{"compound": "Σ11(113) grain boundary in Cu with C at interstitial site 1 (2-fold supercell)", "method": "DFT-r2SCAN", "average segregation energy per defect [eV]": -0.86, "EGB [J m⁻²]": -0.3, "grain boundary expansion [angstrom]": 0.309, "area-specific resistance [fΩ m²]": 0.536}
{"compound": "a (10-11) grain boundary in Ru with S in hole 2", "method": "r2SCAN (VASP, on a learned potential's structure, cutoff ev: 450, mesh ang: 32, semicore: True)", "average segregation energy per defect [eV]": -1.28}
{"compound": "a (11-22) grain boundary in Ru with C in hole 2", "method": "DFT-r2SCAN", "average segregation energy per defect [eV]": -0.11, "grain boundary expansion [angstrom]": 0.346}
{"compound": "S-doped Mo Σ3(111) GB (substitution at the compact site)", "method": "DFT-r2SCAN", "average segregation energy per defect [eV]": -2.64, "EGB [J m⁻²]": -0.39, "grain boundary expansion [angstrom]": 0.950, "area-specific resistance [fΩ m²]": 1.262}
{"compound": "Mo Σ11(113) GB with one vacancy at the open site and one at the compressed site", "method": "r2SCAN (our DFT code, on a learned potential's structure, mesh ang: 32)", "average segregation energy per defect [eV]": -3.09, "EGB [J m⁻²]": 2.055}
{"compound": "S-doped Cu Σ11(113) grain boundary with one loose-site substitution per 3-fold cell", "method": "DFT-r2SCAN", "average segregation energy per defect [eV]": -0.23, "EGB [J m⁻²]": 0.24, "grain boundary expansion [angstrom]": 0.627}
{"compound": "Ru(10-11) GB with O_i at site 1", "method": "DFT-r2SCAN", "average segregation energy per defect [eV]": -1.28, "EGB [J m⁻²]": -0.99, "grain boundary expansion [angstrom]": 0.598, "area-specific resistance [fΩ m²]": 0.827}